Compound	Theory	Remark	Result
bilayer with HfSSe on top of SnS	r2SCAN+rVV10 with HSE06 band edges	this method failed a lab check: barrier for holes	E$_{v}$(SnS) - E$_{v}$(HfSSe) 0.897 eV
bilayer with ZrNBr on top of In2Se3-oct	r2SCAN+rVV10 with HSE06 band edges	this method failed a lab check: barrier for holes	E$_{v}$(In$_{2}$Se$_{3}$-oct) - E$_{v}$(ZrNBr) 0.115 eV
HfSSe on MoSe2	r2SCAN+rVV10 with HSE06 band edges	this method failed a lab check: barrier for holes	E$_{v}$(MoSe$_{2}$) - E$_{v}$(HfSSe) 0.555 eV
GaSe on PtSeTe	r2SCAN+rVV10 with HSE06 band edges	this method failed a lab check: barrier for holes	E$_{v}$(PtSeTe) - E$_{v}$(GaSe) 1.499 eV
PtTeS on GaS	r2SCAN+rVV10 with HSE06 band edges	this method failed a lab check: barrier for holes	E$_{v}$(GaS) - E$_{v}$(PtTeS) -0.398 eV
GaS on ZrSSe	r2SCAN+rVV10 with HSE06 band edges	this method failed a lab check: barrier for holes	E$_{v}$(ZrSSe) - E$_{v}$(GaS) 0.515 eV
bilayer with WSeTe on top of ZrSSe	r2SCAN+rVV10 with HSE06 band edges	unreliable, as it has next to no gap; this method failed a lab check: barrier for holes	E$_{v}$(ZrSSe) - E$_{v}$(WSeTe) -1.253 eV
bilayer with TeO$_{2}$ on top of HfNBr	r2SCAN+rVV10 with HSE06 band edges	this method failed a lab check: barrier for holes	E$_{v}$(HfNBr) - E$_{v}$(TeO$_{2}$) -0.376 eV
bilayer with MoTe$_{2}$ on top of GeH	r2SCAN+rVV10 with HSE06 band edges	this method failed a lab check: barrier for holes	E$_{v}$(GeH) - E$_{v}$(MoTe$_{2}$) -0.030 eV
InSe on HfS2	r2SCAN+rVV10 with HSE06 band edges	this method failed a lab check: barrier for holes	E$_{v}$(HfS$_{2}$) - E$_{v}$(InSe) -0.389 eV
bilayer with MoTeS on top of PtTeS	r2SCAN+rVV10 with HSE06 band edges	this method failed a lab check: barrier for holes	E$_{v}$(PtTeS) - E$_{v}$(MoTeS) -0.172 eV
bilayer with TiNBr on top of MoSeS	r2SCAN+rVV10 with HSE06 band edges	this method failed a lab check: barrier for holes	E$_{v}$(MoSeS) - E$_{v}$(TiNBr) 0.640 eV
PtSeTe on PtSeS	r2SCAN+rVV10 with HSE06 band edges	this method failed a lab check: barrier for holes	E$_{v}$(PtSeS) - E$_{v}$(PtSeTe) -1.535 eV
bilayer with PtSSe on top of MoTe$_{2}$	r2SCAN+rVV10 with HSE06 band edges	this method failed a lab check: barrier for holes	E$_{v}$(MoTe$_{2}$) - E$_{v}$(PtSSe) 0.867 eV
GaS on GaTe	r2SCAN+rVV10 with HSE06 band edges	this method failed a lab check: barrier for holes	E$_{v}$(GaTe) - E$_{v}$(GaS) 1.210 eV
CdPSe3 on PtSe2	r2SCAN+rVV10 with HSE06 band edges	this method failed a lab check: barrier for holes	E$_{v}$(PtSe$_{2}$) - E$_{v}$(CdPSe$_{3}$) 0.429 eV
bilayer with ZrS$_{3}$ on top of WSi$_{2}$N$_{4}$	r2SCAN+rVV10 with HSE06 band edges	this method failed a lab check: barrier for holes	E$_{v}$(WSi$_{2}$N$_{4}$) - E$_{v}$(ZrS$_{3}$) 0.909 eV
bilayer with GaSe on top of SnS$_{2}$	r2SCAN+rVV10 with HSE06 band edges	this method failed a lab check: barrier for holes	E$_{v}$(SnS$_{2}$) - E$_{v}$(GaSe) -1.018 eV
Mo0.25W0.75Te2 on MoTeS	r2SCAN+rVV10 with HSE06 band edges	unreliable, as it has next to no gap; this method failed a lab check: barrier for holes	E$_{v}$(MoTeS) - E$_{v}$(Mo$_{0.25}$W$_{0.75}$Te$_{2}$) -1.252 eV
bilayer with HfSSe on top of MoTe$_{2}$	r2SCAN+rVV10 with HSE06 band edges	this method failed a lab check: barrier for holes	E$_{v}$(MoTe$_{2}$) - E$_{v}$(HfSSe) 1.028 eV
bilayer with PdS$_{2}$ on top of InSe	r2SCAN+rVV10 with HSE06 band edges	this method failed a lab check: barrier for holes	E$_{v}$(InSe) - E$_{v}$(PdS$_{2}$) -0.267 eV
bilayer with HfNBr on top of phosphorene	r2SCAN+rVV10 with HSE06 band edges	this method failed a lab check: barrier for holes	E$_{v}$(phosphorene) - E$_{v}$(HfNBr) 1.612 eV
Mo0.25W0.75S2 on MoSeS	r2SCAN+rVV10 with HSE06 band edges	this method failed a lab check: barrier for holes	E$_{v}$(MoSeS) - E$_{v}$(Mo$_{0.25}$W$_{0.75}$S$_{2}$) -0.329 eV
bilayer with BiOI on top of WSi$_{2}$N$_{4}$	r2SCAN+rVV10 with HSE06 band edges	this method failed a lab check: barrier for holes	E$_{v}$(WSi$_{2}$N$_{4}$) - E$_{v}$(BiOI) 1.112 eV
bilayer with SnSe on top of MoSi$_{2}$N$_{4}$	r2SCAN+rVV10 with HSE06 band edges	this method failed a lab check: barrier for holes	E$_{v}$(MoSi$_{2}$N$_{4}$) - E$_{v}$(SnSe) -1.370 eV
bilayer with MoSSe on top of Mo$_{x}$W$_{1-x}$Te$_{2}$ (x = 0.75)	r2SCAN+rVV10 with HSE06 band edges	this method failed a lab check: barrier for holes	E$_{v}$(Mo$_{0.75}$W$_{0.25}$Te$_{2}$) - E$_{v}$(MoSSe) 0.555 eV
bilayer with BiI$_{3}$ on top of In2Se3-down	r2SCAN+rVV10 with HSE06 band edges	this method failed a lab check: barrier for holes	E$_{v}$(In$_{2}$Se$_{3}$-down) - E$_{v}$(BiI$_{3}$) 1.310 eV
Mo0.5W0.5S2 on PtSe2	r2SCAN+rVV10 with HSE06 band edges	this method failed a lab check: barrier for holes	E$_{v}$(PtSe$_{2}$) - E$_{v}$(Mo$_{0.5}$W$_{0.5}$S$_{2}$) 0.168 eV
bilayer with WS$_{2}$ on top of ZrS$_{2}$	r2SCAN+rVV10 with HSE06 band edges	this method failed a lab check: barrier for holes	E$_{v}$(ZrS$_{2}$) - E$_{v}$(WS$_{2}$) -1.121 eV
bilayer with GaSe on top of WSeTe	r2SCAN+rVV10 with HSE06 band edges	this method failed a lab check: barrier for holes	E$_{v}$(WSeTe) - E$_{v}$(GaSe) 1.631 eV
bilayer with PtSe$_{2}$ on top of HfS$_{2}$	r2SCAN+rVV10 with HSE06 band edges	this method failed a lab check: barrier for holes	E$_{v}$(HfS$_{2}$) - E$_{v}$(PtSe$_{2}$) -0.984 eV
bilayer with PtTeSe on top of WTeS	r2SCAN+rVV10 with HSE06 band edges	this method failed a lab check: barrier for holes	E$_{v}$(WTeS) - E$_{v}$(PtTeSe) -0.368 eV